aqueous H<sub>2</sub>O<sub>2</sub> oxidation of the Ge-Si bond in a Ge(OSiH<sub>3</sub>)(SiH<sub>3</sub>)<sub>2</sub>-SiH<sub>3</sub> cluster representing SiGe with a native oxide layer, 3 further explicit waters, etchant at 1 mol/L, multistep oxidation by ωB97M-V/SMD//B3LYP-D4 (remark: this method missed its lab check; ωB97M-V's barriers for Ge and SiGe are far above those from measured etch rates) -> overall free-energy barrier ΔG‡ (25 °C, largest climb from the reactants or any earlier minimum) 100.6 kJ mol⁻¹, common logarithm of the transition-state theory (TST) rate per bond per second in 1 molar etchant at 25 °C -4.8, log10 of the dilute-limit bimolecular TST rate constant per bond in M⁻¹ s⁻¹ at 25 °C -4.8
aqueous reaction Si(NH<sub>2</sub>)<sub>2</sub>F-NHSiH<sub>3</sub> + F⁻ (Si–N cleavage, SiN_x cluster model), no further explicit waters, etchant at 1 mol/L, associative path by r2SCAN-D4/SMD//B3LYP-D4 (remark: this method missed its lab check; with so few waters the separated reactants lie too high, so the etchant seems too reactive; ωB97M-V's Si-N barriers are far below those from measured etch rates) -> overall free-energy barrier ΔG‡ (25 °C, largest climb from the reactants or any earlier minimum) 121.1 kJ mol⁻¹, common logarithm of the transition-state theory (TST) rate per bond per second in 1 molar etchant at 25 °C -8.4
the aqueous cleavage of the Y-O bond of Y(OH)F(H2O)-OY(OH)2(H2O) (a cluster model of Y2O3) by water, 3 further explicit waters, in pure water, hydrolysis by LC-ωPBE-D3(BJ)/SMD//B3LYP-D4 (remark: this method missed its lab check; the metal has fewer neighbors than in many solids, so may react far more easily than its film; the metal may hold too few waters; ωB97M-V's barriers on metals are below measured ones; forms with a further bridge, which can be much lower, were left out) -> overall free-energy barrier ΔG‡ (25 °C, largest climb from the reactants or any earlier minimum) 42.1 kJ mol⁻¹, log10 of the pseudo-first-order Eyring rate constant per bond in s⁻¹ at 25 °C in pure water 5.4
the aqueous cleavage of the Si-N bond of SiF3-NH2 (a cluster model of silicon nitride) by HF with H3O⁺, 3 further explicit waters, etchant at 1 mol/L, its parts already together, associative path by r2SCAN-D4/SMD//B3LYP-D4 (remark: this method missed its lab check; ωB97M-V's Si-N barriers are far below those from measured etch rates) -> overall free-energy barrier ΔG‡ (25 °C, largest climb from the reactants or any earlier minimum) 71.6 kJ mol⁻¹, log10(k<sub>Eyring</sub>/s⁻¹) per bond at 25 °C with 1 mol/L pre-associated etchant 0.2
reaction of aqueous HF<sub>2</sub>⁻ with the arsenic-doped oxide model cluster SiF<sub>3</sub>-OAs(OH)<sub>2</sub> that breaks the Si–O bond, 3 further explicit waters, etchant at 1 mol/L, an alternative to the lowest path found, associative path by ωB97M-V/SMD//B3LYP-D4 (remark: this method missed its lab check) -> overall free-energy barrier ΔG‡ (25 °C, largest climb from the reactants or any earlier minimum) 34.1 kJ mol⁻¹
Si-N bond-breaking reaction in wet etching of silicon nitride (modeled as a SiF<sub>3</sub>-N(SiH<sub>3</sub>)<sub>2</sub> cluster) by aqueous HF<sub>2</sub>⁻ with NH<sub>4</sub>⁺, 3 further explicit waters, etchant at 1 mol/L, its parts already together, associative path by ωB97M-V/SMD//B3LYP-D4 (remark: this method missed its lab check; rough, as its top isn't a saddle; ωB97M-V's Si-N barriers are far below those from measured etch rates) -> overall free-energy barrier ΔG‡ (25 °C, largest climb from the reactants or any earlier minimum) 28.6 kJ mol⁻¹, log10(k<sub>Eyring</sub>/s⁻¹) per bond at 25 °C with 1 mol/L pre-associated etchant 7.8
reaction of H<sub>2</sub>O<sub>2</sub> with Hf(OH)<sub>3</sub>–OHf(OH)<sub>3</sub> (model compound for HfO<sub>2</sub>) in water that cleaves the Hf–O linkage but not the reagent's O–O bond, 3 further explicit waters, etchant at 1 mol/L, an alternative to the lowest path found, a path on which the metal first binds the new group by LC-ωPBE-D3(BJ)/SMD//B3LYP-D4 (remark: this method missed its lab check; the metal has fewer neighbors than in many solids, so may react far more easily than its film; the metal may hold too few waters; ωB97M-V's barriers on metals are below measured ones; forms with a further bridge, which can be much lower, were left out) -> overall free-energy barrier ΔG‡ (25 °C, largest climb from the reactants or any earlier minimum) 62.6 kJ mol⁻¹
the aqueous cleavage of the Si-N bond of Si(OH)3-NHSiH3 (a cluster model of silicon nitride) by HF, 3 further explicit waters, etchant at 1 mol/L, associative path by ωB97M-V/C-PCM//B3LYP-D4 (remark: this method missed its lab check; ωB97M-V's Si-N barriers are far below those from measured etch rates) -> overall free-energy barrier ΔG‡ (25 °C, largest climb from the reactants or any earlier minimum) 48.4 kJ mol⁻¹, common logarithm of the transition-state theory (TST) rate per bond per second in 1 molar etchant at 25 °C 4.3
Ge-Si bond breaking by OH⁻(aq) in SiGe modeled as a Ge(OH)<sub>2</sub>F-SiH<sub>3</sub> cluster, 3 further explicit waters, etchant at 1 mol/L, associative path by LC-ωPBE-D3(BJ)/SMD//B3LYP-D4 (remark: this method missed its lab check; ωB97M-V's barriers for Ge and SiGe are far above those from measured etch rates) -> overall free-energy barrier ΔG‡ (25 °C, largest climb from the reactants or any earlier minimum) 124.2 kJ mol⁻¹, common logarithm of the transition-state theory (TST) rate per bond per second in 1 molar etchant at 25 °C -9.0
aqueous oxidation of the Si-Si bond of SiH2(OH)-Si(GeH3)3 (a cluster model of SiGe) by peracetic acid, 3 further explicit waters, etchant at 1 mol/L, multistep oxidation by PBE0-D3(BJ)/SMD//B3LYP-D4 (remark: this method missed its lab check) -> overall free-energy barrier ΔG‡ (25 °C, largest climb from the reactants or any earlier minimum) 71.0 kJ mol⁻¹, common logarithm of the transition-state theory (TST) rate per bond per second in 1 molar etchant at 25 °C 0.4
the aqueous oxidation of the Si-Ge bond of Si(GeH3)(OH)2-GeH3 (a cluster model of SiGe) by H2O2 with NH3, 3 further explicit waters, etchant at 1 mol/L, its parts already together, multistep oxidation by ωB97M-V/C-PCM//B3LYP-D4 (remark: this method missed its lab check; ωB97M-V's barriers for Ge and SiGe are far above those from measured etch rates) -> overall free-energy barrier ΔG‡ (25 °C, largest climb from the reactants or any earlier minimum) 42.8 kJ mol⁻¹, log10(k<sub>Eyring</sub>/s⁻¹) per bond at 25 °C with 1 mol/L pre-associated etchant 5.3
water attack facilitated by H<sub>2</sub>SO<sub>4</sub>(aq) on the SiN_x model cluster Si(NHSiH<sub>3</sub>)<sub>2</sub>(OH)-NHSiH<sub>3</sub> with rupture of the Si–N bond, 3 further explicit waters, etchant at 1 mol/L, its parts already together, associative path by ωB97M-V/SMD//B3LYP-D4 (remark: this method missed its lab check; ωB97M-V's Si-N barriers are far below those from measured etch rates) -> overall free-energy barrier ΔG‡ (25 °C, largest climb from the reactants or any earlier minimum) 32.0 kJ mol⁻¹, log10(k<sub>Eyring</sub>/s⁻¹) per bond at 25 °C with 1 mol/L pre-associated etchant 7.2